DFT results

Crystal; Symmetry; Functional; Remark; E_f [eV/atom]; measured
Ca2PdZnP2; P-6m2; r²SCAN; -; -0.99; -
CsKLi2Te2; P4mm; DFT-LDA; -; -1.10; -
Co-In compound CoIn2; P4/mmm, #123; PET-OMat-S (machine-learned potential); -; 0.01; -
LaNbO4 (lanthanum niobium oxide); I4_1/amd, #141; WC; -; -3.18; -
Al1 Bi1 Ga1 P1; Pmm2, #25; DFT-LDA; -; -0.12; -
CsClF6; R-3m; mBEEF; -; -1.29; -
K2LiIrCl6 (potassium lithium iridium chloride); I4/m, #87; SG4; -; -1.29; -
Ca-In compound CaIn3; Pm-3m, #221; PBEsol+D3(BJ); -; -0.42; -
Li5InO4; C2/m; MACE-MPA-0+D3(BJ) (machine-learned potential); -; -1.93; -
RbLiTe (rubidium lithium telluride); P-6m2, #187; HSE; doubtful: it includes the strain energy of another functional's geometry; -1.13; -
Zr3Pd4As4 (zirconium palladium arsenide); I-42m, #121; r²SCAN; -; -0.83; -
ZrPt2O6 (zirconium platinum oxide); P-31m, #162; r²SCAN; -; -1.63; -
S6 Te2 Ti1 W3; P3m1, #156; r2SCAN+rVV10; doubtful: it includes the strain energy of another functional's geometry; -0.80; -
SrCa2Mg6N6 (strontium calcium magnesium nitride); P-31m, #162; PET-OMAD-S (machine-learned potential); -; -0.87; -
Cu5 S4 Te1; R3m, #160; HSE; -; -0.07; -
Cu2TlAlSeS3; P1; r2SCAN+SOC; -; -0.61; -
Mo-Re compound MoRe8; I4/mmm, #139; WC; doubtful: it includes the strain energy of another functional's geometry; 0.27; -
CaPtAs (calcium platinum arsenide); P-6m2, #187; RPA@r2SCAN; -; -1.02; -
Hf-Cu compound Hf2Cu; P4/mmm, #123; LDA+SOC; doubtful: it includes the strain energy of another functional's geometry; -0.08; -
Ag1 Cu1 Si1 Te4 Zn1; I-4, #82; PET-OMat-S (machine-learned potential); -; -0.17; -
La-Ag-In compound LaAg4In; F-43m, #216; HSE; -; -0.31; -
RbNaZn2As2 (rubidium sodium zinc arsenide); P-3m1, #164; RPA@r2SCAN; -; -0.56; -
Cs5 Cu1 O2 Te1; P4/mmm, #123; r²SCAN; -; -1.20; -
Mo2 S1 Se2 Te1; P3m1, #156; rVV10; -; -0.37; -
Ba2NiLi; R3m; r²SCAN; -; 0.13; -
Ca1 Ge1 O8 P2; C2/m, #12; r2SCAN+D3(BJ)-ATM; -; -2.55; -
As1 Ga1 In2 N2; P3m1, #156; MS-PBEl; doubtful: it includes the strain energy of another functional's geometry; 0.13; -
As1 Li2 P1 Sr2; P-6m2, #187; r2SCAN+D3(BJ); doubtful: it includes the strain energy of another functional's geometry; -1.21; -
Y-Cu-Ga compound Y2CuGa; Fm-3m, #225; HSE; -; -0.51; -
As3 Ga5 In1 Sb3; P3m1, #156; PET-MAD-S 1.6 (machine-learned potential); -; -0.29; -
AlPO4; Cmmm; OFR2; -; -2.37; AlPO4 (berlinite, P3121): formation enthalpy = -1692 kJ/mol (298 K)
TlCdRhCl6 (thallium cadmium rhodium chloride); P312, #149; r²SCAN; -; -1.11; -